Calculated properties

Formula & Case & Method & Remark & Reaction entropy at 298 K and 1 bar [J/(mol K)] & Zero-point contribution to the reaction enthalpy [kJ/mol] \\
\hline
gas-phase ligand exchange between SiH2Cl2 and SiH2I2 to form SiHCl2I and SiH3I & - & ωB97X-D3(BJ) & - & 1.9 & -1.8 \\
gas-phase ligand exchange between IrF6 and SiH2I2 to form IrF5I and SiH2FI & - & ωB97X-D3(BJ) & - & 35.5 & -2.1 \\
gas-phase reaction Hf(CH3CH(CH3)O)4 + SiH3OH → Hf(CH3CH(CH3)O)3(OSiH3) + CH3CH(CH3)OH & second reactant: a molecular model of a lone silanol, in its smallest model; surface modeled: silica & ωB97X-D3(BJ) & - & 13.4 & 3.0 \\
gas-phase addition of H2 to RuOF4 to form RuH(OH)F4 & - & ωB97X-D3(BJ) (ωB97X-V for some structures) & spin-contaminated; a species has a lower, rearranged form & -63.9 & 11.7 \\